1. Mg3In2Sn3As8 in P-42m: r2SCAN+rVV10 calculated density 4.73 g cm⁻³, formation energy with respect to competing phases 25 meV atom⁻¹, crystal binding energy relative to isolated atoms 3.22 eV/atom
2. Na3LiMo6Se8 in P-1, (111) slab: r2SCAN surface energy γ 0.46 J m⁻²
3. Li6SrPb2O6 in R-3: r2SCAN calculated density 5.72 g cm⁻³, formation energy with respect to competing phases 94 meV atom⁻¹, crystal binding energy relative to isolated atoms 4.09 eV/atom
4. TmHO in Pnma: an optimally tuned hybrid (PBE-based) (remark: 4f levels left out) calculated smallest vertical gap minus fundamental gap at the optimally tuned hybrid level 0.72 eV, tuned short-range exact-exchange admixture 37.9 %, spread of the Wannier function used for tuning 1.59 Å²
5. CuV2O6 in Cmmm: HSE06 average volume per atom 15.2 Å³/atom
6. NaBiSe2 in P41212, (101) slab: r2SCAN E_vac − E_VBM 4.97 eV
7. CaAgTlIn in Pmma: r2SCAN formation energy per atom -0.35 eV/atom
8. Rb2WSiN4 in F-43m: r2SCAN magnetic moment per atom 0.00 μB/atom
9. K2Au3Te3 in P-62m: r2SCAN K0 28 GPa
10. MgO in P63/mmc: an optimally tuned hybrid calculated VBM–CBM gap 7.89 eV [lab value: MgO (rock-salt, Fm-3m): band gap = 8.0 eV (approximate value)]
11. PtGe2Te2I2Br2 in P-3m1, (0001) slab: r2SCAN+rVV10 surface energy γ 0.12 J m⁻²
12. NaScSnO4 in Pmc21: LDA calculated density 5.17 g cm⁻³